With r²SCAN+U, we obtain for the nickel manganese iron oxide NiMnFe2O6 (R3) a formation energy of -1.6 eV/atom.

With r²SCANh, we obtain for HgK4O2F2 (I4/mmm) a formation energy of -1.9 eV/atom.

Calculations on Cs3RbO2 (R3m) with r²SCAN+rVV10 yield a ρ of 4.59 g/cm3, a decomposition energy ΔE_d (compound minus competing phases) of 16 meV per atom and a cohesive energy of the solid of 2.64 eV/atom.

Calculations on HfNi3Be2 (P6/mmm) with r2SCAN yield a ρ of 9.20 g/cm3, a decomposition energy ΔE_d (compound minus competing phases) of 15 meV per atom, a cohesive energy of the solid of 5.11 eV/atom and an electronic density of states at the Fermi level N(E_F) of 0.40 per eV per atom.

Calculations on the samarium indium carbide Sm3InC (Pm-3m) with r2SCAN (remark: 4f moments left out) yield a total magnetic moment per atom of 0.0 μB/atom.

With r2SCAN, we obtain for the strontium gadolinium bismuth oxide Sr2GdBiO6 (P21/c) a ρ of 7.00 g/cm3 and a cohesive energy of the solid of 5.32 eV/atom.

Calculations on CdI2-type FeI2 with PBE yield a largest atom-resolved magnetic moment of 3.44 Bohr magnetons, a magnetic polarization J of 0.00 T, an abs((N_↑ − N_↓)/(N_↑ + N_↓)) at E_F of 0.0 % and a magnetic energy difference ΔE = E_other − E_FM (lowest-energy other order) of -2 meV per magnetic atom. In experiments on FeI2 (P-3m1), the ordered moment is 3.7 μB (CdI2 type, for Fe).

With r²SCAN+U, we obtain for CuCoF6 (C2/c) a magnetic energy difference ΔE = E_other − E_FM (lowest-energy other order) of -149 meV per magnetic atom.